compound, space group, functional, phonon contribution to the Helmholtz free energy (T = 50 K) [meV atom⁻¹], phonon contribution to the Helmholtz free energy (T = 100 K) [meV atom⁻¹], phonon contribution to the Helmholtz free energy (T = 200 K) [meV atom⁻¹], phonon contribution to the Helmholtz free energy (T = 298 K) [meV atom⁻¹], phonon contribution to the Helmholtz free energy (T = 600 K) [meV atom⁻¹], phonon contribution to the Helmholtz free energy (T = 1000 K) [meV atom⁻¹]
stibnite Sb2S3, "Pnma, no. 62", r2SCAN+rVV10, 31, 26, 5, -27, -167, -412
tetragonal NaRbS, "P4/nmm, no. 129", r2SCAN+rVV10, 25, 20, -3, -38, -187, -445
trigonal PtPdTeO6, "P-31c, no. 163", DFT (r2SCAN), 71, 70, 62, 47, -35, -197
NaBC4O8, Cmcm, DFT (r2SCAN), 124, 122, 114, 101, 34, -101
monoclinic CrSbO5, "C2/c, no. 15", r2SCAN+U, 76, 74, 66, 51, -31, -192
orthorhombic Rb2As3, "Fmmm, no. 69", r2SCAN+rVV10, 19, 10, -21, -64, -239, -531
tetragonal HfFeSbO6, "P42nm, no. 102", r2SCAN+U, 70, 69, 61, 46, -36, -199
Ba2Mn2Bi2O, P63/mmc, r2SCAN+rVV10, 25, 19, -7, -44, -201, -468
tetragonal AlYO2S, "P4mm, no. 99", DFT (r2SCAN), 66, 65, 58, 43, -39, -203
AlB2-type NbB2, "P6/mmm, no. 191", DFT (r2SCAN), 88, 87, 82, 71, 6, -132
TiO2(B), "C2/m, no. 12", DFT (r2SCAN), 73, 72, 66, 52, -24, -180
CaMg2ZnF8, Cmmm, DFT (r2SCAN), 53, 51, 40, 21, -76, -263
X1-Ho2SiO5, -, DFT (r2SCAN), 75, 73, 64, 48, -36, -202
orthorhombic CoMgSiO4, "Pnma, no. 62", r2SCAN+U, 83, 82, 76, 63, -7, -155
BiCu2InSe4, I-42m, r2SCAN+rVV10, 21, 13, -16, -56, -224, -506
tetragonal VTaAg6S8, "P-4m2, no. 115", r2SCAN+rVV10, 34, 28, 6, -27, -168, -415
Sc3ZrO6, P21/m, DFT (r2SCAN), 68, 67, 61, 47, -30, -188
L12 Ag3Mg, -, DFT (r2SCAN), 23, 17, -8, -45, -201, -467
AgMnO2, C2/m, r2SCAN+U, 59, 56, 44, 25, -74, -260
orthorhombic Cs2Te2, "Pbam, no. 55", r2SCAN+rVV10, 10, -2, -42, -94, -298, -629
trigonal TaGa3Sr3Si2O14, "P321, no. 150", DFT (r2SCAN), 73, 72, 62, 45, -42, -210
trigonal Zn2MgAs2, "P-3m1, no. 164", DFT (r2SCAN), 26, 22, 0.0, -32, -176, -427
Cs2Li14Pb3O14, Immm, DFT (r2SCAN), 66, 64, 56, 40, -44, -211
rhombohedral Tl6TeO6, "R-3, no. 148", DFT (r2SCAN), 37, 30, 4, -31, -179, -434